We ran r²SCAN on a 2D slab of Te2As2Se and found that its computed largest energy gap near the Fermi level is 0.946 eV and its computed energy of the lowest unoccupied state relative to the highest occupied state is 0.946 eV.

We ran HSE06 on substitutional Ag on the Cd site (next to 1 S and 3 Te) in ordered Mg0.5Cd0.5S0.5Te0.5 (R3m, no. 160) (1 out of 8) (remark: doubtful) and found that its computed largest energy gap near the Fermi level is 1.013 eV, its total spin magnetic moment of the cell is 0.000 μ_B and its max. atomic spin moment m_s is 0.000 μ_B.

We ran EV93 on the (010) surface of MgSbSe2I (C2/m) (8.1 Å film) and found that its E_vac − E_CBM is 3.55 eV.

When the (100) surface of FeCoPt (I4mm) (5.3 Å film) is calculated with PBEsol, the surface energy per unit area is 2.16 J/m2.

When the (100) surface of LaTiAlGe2 (I-4m2) (10.2 Å film) is calculated with PBEsol, the surface energy per unit area is 1.54 J/m2.

When the (100) surface of LaPtAuAl2 (P4/nmm) (4.4 Å film) is calculated with PBEsol, the work function Φ is 3.34 eV.

We ran BEEF-vdW on FeNiTi2O6 (R3, no. 146) (remark: doubtful: the cell isn't fully relaxed) and found that its DOS within ~0.4 eV of E_F is 0.553 states/eV per atom, its electron spin polarization in an energy window around E_F is -99.88 % and its max. atomic spin moment m_s is 3.677 μ_B.

When a (11-20)-oriented surface of PtAu3 (R-3m, no. 166) (film 5.7 angstroms in thickness) is calculated with HSE06, the computed bandgap is 0.00 eV.

When a slab model of the (110) surface of Zr3NbPd2 (≈10-Å-thick layer, film plane {110} in the underlying cubic frame, outermost Pd exchanged for Ni) is calculated with PBEsol, the average nearest-neighbor distance is 2.656 Å, the height difference Δz between the highest and lowest atoms is 7.243 Å and the distance from a substituted site to the nearest host atom in the film is 2.520 Å.

We ran HISS+SOC on a (110)-oriented surface of Fr2NiCl6 (Fm-3m, no. 225) (film 3.6 angstroms in thickness) and found that its E_vac − E_VBM is 7.90 eV.

When MgCr5TeSe7 (R3m) is calculated with PBEsol, the atomic volume is 21.4 A^3/atom.

We ran WC on the neutral Mg vacancy in MgCdZnSe3 (Cm, no. 8) (vs. pure elements, 36 atoms/cell) (remark: doubtful: it includes the strain energy of another functional's geometry) and found that its defect formation enthalpy ΔH_f is 4.85 eV.

We ran rSCAN on CsRb2Ag3As2 (R-3m, no. 166) and found that its formation enthalpy is -0.42 eV atom⁻¹.

We ran vdW-DF2 on substitutional Sb on the Se site in a sheet of Mg2SeI2 (1 out of 7) and found that its E_vac − E_CBM is 5.37 eV.

We ran HSE06 on Mg3Y2CuAu (Amm2) and found that its formation enthalpy is -0.35 eV atom⁻¹.

When substitutional Sb on the Sn site (site 2 of 2) in HfNbSn2S8 (P3m1, no. 156) (1 out of 6) is calculated with r²SCAN+D3(BJ), the energy of substitution is 1.25 eV.

When substitutional Bi on the Se site in a sheet of Si2Se (1 out of 16) is calculated with PBEsol, the energy of substitution is 1.32 eV.

We ran PET-OMat-S (machine-learned potential) on Ti substituting for Sc (site 1 of 2) in Sc3SiS2 (C2/m) (1 in 15) and found that its energy of substitution is 1.30 eV.

When the (110) surface of WMnFeAl (F-43m) (8.2 Å film) is calculated with PBEsol, the surface energy per unit area is 3.08 J/m2.

When MoPt3Pd3 (P63/m) is calculated with EAM (force field), the atomic volume is 15.2 A^3/atom.

When TiRuP (P-62m, no. 189) is calculated with MACE-MPA-0 (machine-learned potential), the atomic volume is 13.8 A^3/atom.

When a sheet of AgSb2F12 (P-1) (2 layers) is calculated with r²SCAN+D3(BJ), the cleavage energy E_cl is 0.24 J/m2.

We ran HSE06 on a (110)-oriented surface of Ag2CdGeSe2Te2 (Fmm2, no. 42) (film 6.1 angstroms in thickness) and found that its E_vac − E_CBM is 4.03 eV.

We ran LDA on a 2D slab of Hf3S3Se2Te (R3, no. 146) (1 ML) (remark: doubtful) and found that its E_vac − E_VBM is 5.65 eV.

We ran r²SCAN on a (001)-oriented surface of Ca3CrN3 (Cmcm, no. 63) (film 7.5 angstroms in thickness) and found that its surface energy per unit area is 0.86 J/m2.

We ran r²SCAN on the neutral Ti vacancy in ScTiAl6 (P4/mmm, no. 123) (vs. pure elements, 64 atoms/cell) and found that its defect formation enthalpy ΔH_f is 1.55 eV.

When the (001) surface of HfTaC2 (P4/nmm) (9.0 Å film) is calculated with SevenNet-l3i5 (machine-learned potential), the surface energy per unit area is 1.78 J/m2.

We ran r²SCAN on Sc4AuSe3 (P2/c, no. 13) and found that its atomic volume is 20.8 A^3/atom.

We ran PBEsol+DMFT on NbPtS2Te2 (P1, no. 1) and found that its largest long-lived d-shell local moment in the paramagnetic state is 0.195 μ_B, its instantaneous d-shell moment (maximum over sites) is 1.705 μ_B and its quasi-particle mass in units of the bare band mass is 1.093.

We ran HSEsol on substitutional Sn on the As site in Sc3As2Se (C2/m, no. 12) (1 out of 10) and found that its DOS within ~0.4 eV of E_F is 0.223 states/eV per atom.

We ran PBEsol on SnGe3 (C2) and found that its DOS within ~0.4 eV of E_F is 0.062 states/eV per atom.

We ran HSEsol on a (10-11)-oriented surface of Pt2CuIn4 (R-3m, no. 166) (film 11.0 angstroms in thickness) and found that its DOS within ~0.2 eV of E_F is 0.335 states/eV per atom.